Co2 Fe2 N1 [P4/mmm, No. 123] (+0.8% (001) biaxial strain) was studied in DFT (LDA), where its electronic density of states near the Fermi level (within about 0.2 eV) equals 1.060 states/eV per atom, its spin polarization near the Fermi level equals -24.48 % and its maximum site-projected spin moment equals 2.219 Bohr magnetons.

C1 N3 Ti4 [C2/m, No. 12] (under uniaxial strain of +1.6% in the [100] direction) was studied in optB88-vdW, where its electronic density of states near the Fermi level (within about 0.2 eV) equals 0.372 states/eV per atom.